Calculated properties

the GaAs(110) surface (16.3 Å film) was studied in GGA-PBEsol, where its ionization energy equals 4.92 eV. Experiment gives it an ionisation energy of 5.4 eV (single crystal, (110) face, cleaved surface, photoelectric yield spectra).